When Sr2Ag3Ga (space group Pmm2) is calculated with r²SCAN, the width of the hyperbolic region is 0.00 eV and the avg. Im ε<sub>inter</sub> for λ from 800 to 2500 nm is 32.
We ran r²SCAN on V<sub>4</sub>Mo<sub>2</sub>Ru<sub>3</sub> intermetallic (space group P-3m1) and found that its width of the hyperbolic region is 0.00 eV and its avg. Im ε<sub>inter</sub> for λ from 800 to 2500 nm is 68.
We ran r²SCAN on Cu8Zn2Ga (space group C2/m) and found that its width of the hyperbolic region is 0.00 eV and its avg. Im ε<sub>inter</sub> for λ from 800 to 2500 nm is 20.
We ran r²SCAN on Nb5In (space group Cmmm) and found that its width of the hyperbolic region is 0.00 eV and its avg. Im ε<sub>inter</sub> for λ from 800 to 2500 nm is 53.
When BaTi<sub>2</sub>Nb<sub>2</sub>O<sub>6</sub> (barium titanium niobium oxide) (space group P4/mmm) is calculated with r2SCAN+U, the width of the hyperbolic region is 0.25 eV and the avg. Im ε<sub>inter</sub> for λ from 800 to 2500 nm is 10.
We ran r²SCAN on Mn<sub>2</sub>CoGaC (manganese cobalt gallium carbide) (space group P4/mmm) and found that its width of the hyperbolic region is 0.00 eV and its avg. Im ε<sub>inter</sub> for λ from 800 to 2500 nm is 29.
When Hf<sub>4</sub>C<sub>2</sub>BiS (space group P-6m2) is calculated with r²SCAN, the width of the hyperbolic region is 0.00 eV and the avg. Im ε<sub>inter</sub> for λ from 800 to 2500 nm is 31.
We ran r²SCAN on La<sub>2</sub>NiIn<sub>8</sub> intermetallic (space group P4/mmm) and found that its width of the hyperbolic region is 0.00 eV and its avg. Im ε<sub>inter</sub> for λ from 800 to 2500 nm is 44.
When Sr2Pd2In (space group C2/c) is calculated with r²SCAN, the width of the hyperbolic region is 0.00 eV and the avg. Im ε<sub>inter</sub> for λ from 800 to 2500 nm is 39.
We ran r²SCAN on TaNbCo intermetallic (space group Fmmm) and found that its width of the hyperbolic region is 0.00 eV and its avg. Im ε<sub>inter</sub> for λ from 800 to 2500 nm is 60.
We ran r²SCAN on Ba<sub>2</sub>PdAu<sub>4</sub>Ga<sub>3</sub> intermetallic (space group P-4m2) and found that its width of the hyperbolic region is 0.00 eV and its avg. Im ε<sub>inter</sub> for λ from 800 to 2500 nm is 36.
We ran r²SCAN on Ca3Mg2Ni7 (space group R-3m) and found that its width of the hyperbolic region is 0.00 eV and its avg. Im ε<sub>inter</sub> for λ from 800 to 2500 nm is 45.
We ran r²SCAN on BaMg<sub>2</sub>Ga<sub>2</sub> intermetallic (space group I4/mmm) and found that its width of the hyperbolic region is 0.00 eV and its avg. Im ε<sub>inter</sub> for λ from 800 to 2500 nm is 18.
We ran r²SCAN on NiAs-type NiTe and found that its width of the hyperbolic region is 0.00 eV and its avg. Im ε<sub>inter</sub> for λ from 800 to 2500 nm is 48.
We ran r²SCAN on Zr2Ni6Al (space group P-3m1) and found that its width of the hyperbolic region is 0.00 eV and its avg. Im ε<sub>inter</sub> for λ from 800 to 2500 nm is 45.
When Cu<sub>3</sub>Zn intermetallic (space group P6<sub>3</sub>/mmc) is calculated with r²SCAN, the width of the hyperbolic region is 0.00 eV and the avg. Im ε<sub>inter</sub> for λ from 800 to 2500 nm is 15.